The initial uptake of MoCl5 after the inhibitor 1,3-dimethylimidazol-2-ylidene (100 Pa; a full layer wherever it stays) on bare Mo(110) versus amorphous Si₃N₄ with 4.3 NH₂ and 4.3 NH per nm² (precursor supplied at 10 Pa) was studied in transition-state theory on rev-vdW-DF2//r2SCAN+rVV10 (no better than guessing on published processes) (remark: this method missed its lab check on sticking probabilities; first steps on ideal surfaces, not a film's selectivity; one patch of a glass that a learned potential made; the limits are for a further step that takes 1 s or no time; the slab has a lower form; this approach missed its lab check on selectivity; uptake on Mo(110) may be too high; uptake on Si3N4 may be too high), where its lower bound on log10(r_uptake on Mo(110) / r_uptake on Si₃N₄) at 550 °C equals -5.9 and its upper limit of log10 of the uptake rate on Mo(110) over that on Si₃N₄ at 550 °C equals 1.4.